titanium(IV) carbide [No. 225], Mn-for-C substitution | PBEsol on r2SCAN geometries (remark: not checked against measurements) | solution energy (against bulk Mn and diamond): 5.15 eV
amorphous C96H54 (a-C:H, [H] = 36 at.%), one NO molecule, at one cell's lowest site, centred 2.84 Å from the nearest atom of the undisturbed glass, closest contact N to H 2.58 Å | PBE0-D3(BJ) on r2SCAN+rVV10 geometries (remark: not checked against measurements; the glass is a bond-switching model; the search can miss sites where the gas takes an electron or reacts) | solution energy (from the free gas, negative if bound): -0.31 eV